crystal & system & method & remark & static dielectric constant perpendicular to c at fixed strain & low-frequency dielectric constant for E ∥ c, clamped cell \\
\hline
AlN (wurtzite), Sc content 25% of all cation sites, adjacent basal planes filled in turn by Sc & fully relaxed Al$_{36}$Sc$_{12}$N$_{48}$ supercell & DFT-PBEsol & - & 9.92 & 11.18 \\
wurtzite Al$_{0.75}$Sc$_{0.25}$N with zirconium substituted on 6.25% of cation sites and a compensating cation-vacancy concentration of 2.08% of cation sites & (0001) film, 0% epitaxial strain, one Al$_{32}$Sc$_{12}$Zr$_{3}$N$_{48}$ SQS supercell & r2SCAN+rVV10 & not checked against measurements & 9.64 & 15.10 \\
wurtzite GaN with 4.17% Zn and 4.17% Si on the cation sublattice & cell and ions relaxed to zero stress, single Ga$_{44}$Zn$_{2}$Si$_{2}$N$_{48}$ SQS cell & DFT-HSE06 & not checked against measurements & 9.35 & 10.35 \\
wurtzite ZnO with 16.7% Li and 16.7% Y on the cation sublattice & cell and ions relaxed to zero stress, single Zn$_{32}$Li$_{8}$Y$_{8}$O$_{48}$ SQS cell & DFT (LDA) & not checked against measurements & 10.30 & 12.88 \\
boron-doped wurtzite Ga$_{0.75}$Sc$_{0.25}$N (4.17% of cation sites) & cell and ions relaxed to zero stress, single Ga$_{34}$Sc$_{12}$B$_{2}$N$_{48}$ SQS cell & r2SCAN+rVV10 & not checked against measurements & 10.63 & 13.09 \\
wurtzite Al$_{0.75}$Sc$_{0.25}$N with charge-compensating vacancies on 4.17% of cation sites and 4.17% of N sites & cell and ions relaxed to zero stress, single Al$_{34}$Sc$_{12}$N$_{46}$ SQS cell & DFT-PBEsol & - & 9.72 & 15.47 \\
wurtzite AlN with 16.7% Zn and 16.7% Ge on the cation sublattice & cell and ions relaxed to zero stress, single Al$_{32}$Zn$_{8}$Ge$_{8}$N$_{48}$ SQS cell & r2SCAN+rVV10 & - & 8.70 & 9.82 \\
wurtzite ZnO with 4.17% Li and 4.17% B on the cation sublattice & cell and ions relaxed to zero stress, single Zn$_{44}$Li$_{2}$B$_{2}$O$_{48}$ SQS cell & DFT (LDA) & not checked against measurements & 9.44 & 9.98 \\
wurtzite AlN with Sc on 41.7% of the cation sites & (0001) film at -3% biaxial strain, one quasi-random Al28Sc20N48 cell & DFT-r2SCAN & not checked against measurements & 9.60 & 11.72 \\
wurtzite AlN with 8.33% Be and 8.33% Ge on the cation sublattice & cell and ions relaxed to zero stress, single Al$_{40}$Be$_{4}$Ge$_{4}$N$_{48}$ SQS cell & DFT-HSE06 & - & 8.19 & 9.72 \\
lutetium-doped wurtzite Al$_{0.75}$Sc$_{0.25}$N (8.33% of cation sites) & cell and ions relaxed to zero stress, single Al$_{32}$Sc$_{12}$Lu$_{4}$N$_{48}$ SQS cell & r2SCAN+rVV10 & - & 9.43 & 12.94 \\
wurtzite polymorph of ZnO with Se substituting for 8.33 of every 100 anions & fully relaxed Zn$_{48}$O$_{44}$Se$_{4}$ supercell & DFT (LDA) & not checked against measurements & 10.03 & 11.28 \\
gadolinium-doped wurtzite AlN (16.7% of cation sites) & (0001) film, +2% epitaxial strain, one Al$_{40}$Gd$_{8}$N$_{48}$ SQS supercell & DFT-PBEsol & not checked against measurements & 10.26 & 12.86 \\
wurtzite GaN with Ca on 4.17% of the cation sites and Nb on 2.08% of the cation sites & stress-free, one quasi-random Ga45Ca2NbN48 cell & DFT-PBEsol & not checked against measurements & 10.65 & 11.96 \\
indium-doped wurtzite Al$_{0.83}$Sc$_{0.17}$N (2.08% of cation sites) & cell and ions relaxed to zero stress, single Al$_{39}$Sc$_{8}$InN$_{48}$ SQS cell & DFT-r2SCAN & - & 8.73 & 10.88 \\
lanthanum-doped wurtzite Al$_{0.67}$Sc$_{0.33}$N (8.33% of cation sites) & (0001) film, -1% epitaxial strain, one Al$_{28}$Sc$_{16}$La$_{4}$N$_{48}$ SQS supercell & r2SCAN+rVV10 & not checked against measurements & 11.23 & 14.61 \\
wurtzite AlN:O with 6.25% anion-site substitution and 2.08% of cation sites vacant for charge compensation & fully relaxed Al$_{47}$N$_{45}$O$_{3}$ supercell & r2SCAN+rVV10 & - & 7.55 & 9.19 \\
lanthanum-doped wurtzite GaN (16.7% of cation sites) & (0001) film, +1% epitaxial strain, one Ga$_{40}$La$_{8}$N$_{48}$ SQS supercell & DFT-r2SCAN & not checked against measurements & 13.13 & 14.73 \\
wurtzite GaN with 16.7% Ca and 16.7% Ti on the cation sublattice & (0001) film, 0% epitaxial strain, one Ga$_{32}$Ca$_{8}$Ti$_{8}$N$_{48}$ SQS supercell & DFT (LDA) & not checked against measurements & 12.06 & 14.23 \\
AlN (wurtzite), La content 25% of all cation sites, adjacent basal planes filled in turn by La & fully relaxed Al$_{36}$La$_{12}$N$_{48}$ supercell & DFT-PBEsol & the cell is held, and may deform if free & 15.07 & 14.94 \\
iron-doped wurtzite GaN (25% of cation sites) & cell and ions relaxed to zero stress, single Ga$_{36}$Fe$_{12}$N$_{48}$ SQS cell & DFT-HSE06 & not checked against measurements; an electronic state is unsure & 10.30 & 11.61 \\
indium-doped wurtzite AlN (16.7% of cation sites) & cell and ions relaxed to zero stress, single Al$_{40}$In$_{8}$N$_{48}$ SQS cell & DFT-PBEsol & - & 8.95 & 10.43 \\
wurtzite AlN with Zn on 16.7% of the cation sites and Zr on 16.7% of the cation sites & (0001) film at 0% biaxial strain, one quasi-random Al32Zn8Zr8N48 cell & DFT-r2SCAN & not checked against measurements & 10.10 & 13.90 \\
wurtzite Zn$_{0.67}$Mg$_{0.33}$O with cerium substituted on 2.08% of cation sites and a compensating cation-vacancy concentration of 2.08% of cation sites & cell and ions relaxed to zero stress, single Zn$_{30}$Mg$_{16}$CeO$_{48}$ SQS cell & DFT-PBEsol & not checked against measurements & 9.10 & 9.77 \\
Mg-doped wurtzite AlN with 6.25% cation substitution and compensating N vacancies on 2.08% of N sites & cell and ions relaxed to zero stress, single Al$_{45}$Mg$_{3}$N$_{47}$ SQS cell & r2SCAN+rVV10 & - & 7.89 & 9.35 \\
wurtzite Al$_{0.75}$Sc$_{0.25}$N with hafnium substituted on 6.25% of cation sites and a compensating cation-vacancy concentration of 2.08% of cation sites & (0001) film, +2% epitaxial strain, one Al$_{32}$Sc$_{12}$Hf$_{3}$N$_{48}$ SQS supercell & DFT-PBEsol & not checked against measurements & 10.31 & 19.53 \\
gadolinium-doped wurtzite GaN (33.3% of cation sites) & cell and ions relaxed to zero stress, single Ga$_{32}$Gd$_{16}$N$_{48}$ SQS cell & DFT-HSE06 & not checked against measurements & 11.48 & 14.68 \\
lutetium-doped wurtzite GaN (16.7% of cation sites) & cell and ions relaxed to zero stress, single Ga$_{40}$Lu$_{8}$N$_{48}$ SQS cell & DFT-HSE06 & not checked against measurements & 9.78 & 11.47 \\
wurtzite ZnO with 25% Li and 25% B on the cation sublattice & cell and ions relaxed to zero stress, single Zn$_{24}$Li$_{12}$B$_{12}$O$_{48}$ SQS cell & DFT-r2SCAN & not checked against measurements & 8.41 & 11.80 \\
wurtzite Al$_{0.75}$Sc$_{0.25}$N with silicon substituted on 6.25% of cation sites and a compensating cation-vacancy concentration of 2.08% of cation sites & (0001) film, -3% epitaxial strain, one Al$_{32}$Sc$_{12}$Si$_{3}$N$_{48}$ SQS supercell & DFT-r2SCAN & not checked against measurements & 9.07 & 11.30 \\
indium-doped wurtzite GaN (33.3% of cation sites) & (0001) film, -3% epitaxial strain, one Ga$_{32}$In$_{16}$N$_{48}$ SQS supercell & r2SCAN+rVV10 & not checked against measurements & 9.98 & 11.40 \\
AlN (wurtzite), B content 25% of all cation sites, adjacent basal planes filled in turn by B & fully relaxed Al$_{36}$B$_{12}$N$_{48}$ supercell & DFT-HSE06 & - & 7.91 & 8.88 \\